Calculated properties

Q: What does vdW-DF3-opt2 give for BiAsTeSe2 (R3m, no. 160)?
A: The density ρ is 6.88 g cm⁻³ and the energy above the convex hull of competing phases is 4 meV per atom.

Task: estimate the DFT (r2SCAN) result for Sm2RhGe3 (P63/mmc).
Answer: density ρ 8.20 g cm⁻³, energy above the convex hull of competing phases -12 meV per atom and electronic DOS g(EF) 0.27 per eV per atom

Q: What does DFT (r2SCAN) give for Y2CuAl8 (P4/mmm, no. 123)?
A: The density ρ is 3.78 g cm⁻³, the energy above the convex hull of competing phases is 51 meV per atom, the cohesive energy Ec is 4.06 eV/atom and the electronic DOS g(EF) is 0.33 per eV per atom.

Task: estimate the r2SCAN+U+rVV10 result for K3Na8Fe(NO3)2(SO4)6·6H2O (R-3, no. 148).
Answer: density ρ 2.35 g cm⁻³ and energy above the convex hull of competing phases -5 meV per atom
As measured, K3Na8Fe(NO3)2(SO4)6·6H2O (R-3) has a density of 2.287 g/cm³ (ungemachite, measured specific gravity).

Task: estimate the r2SCAN+rVV10 result for Rh3TlPbSe2 (R-3m, no. 166).
Answer: density ρ 10.71 g cm⁻³, energy above the convex hull of competing phases -28 meV per atom, cohesive energy Ec 4.43 eV/atom and electronic DOS g(EF) 0.07 per eV per atom

Q: What does DFT (r2SCAN) give for MoRu2 (Cmcm, no. 63)?
A: The density ρ is 11.63 g cm⁻³, the energy above the convex hull of competing phases is 79 meV per atom, the cohesive energy Ec is 6.04 eV/atom and the electronic DOS g(EF) is 0.95 per eV per atom.

Q: What does r2SCAN+rVV10 give for ScPd2Sn2 (Pmmn, no. 59)?
A: The density ρ is 8.21 g cm⁻³, the energy above the convex hull of competing phases is 21 meV per atom, the cohesive energy Ec is 4.74 eV/atom and the electronic DOS g(EF) is 0.33 per eV per atom.

Q: What does DFT (r2SCAN) give for Ti8ON7 (Fm-3m, no. 225)?
A: The density ρ is 5.41 g cm⁻³, the cohesive energy Ec is 6.66 eV/atom and the electronic DOS g(EF) is 0.391 per eV per atom.